Computed values

| Crystal | Case | Functional | Remark | Distance between the attacked Nb and the leaving O [Å] | Distance between the attacked Nb and the Br of the molecule [Å] | Br(molecule)–H(transferred) distance [Å] | Distance d(O–H) between the leaving and transferred atoms [Å] |
|---|---|---|---|---|---|---|---|
| Nb2O5 in the amorphous state | reaction Nb-O + HBr → Nb-Br + H-O of one molecule with one Nb-O bond, product of attack on Nb with 5 O ligands, at one bond of length 2.09 Å selected for a low TS, leaving O attached to 2 Nb at 127° relative to the bond | r²SCAN+rVV10 | a learned potential made the glass; other bonds change too; the molecule falls apart with no barrier; the attacked bond doesn't fully break | 2.32 | 2.75 | 2.56 | 0.97 |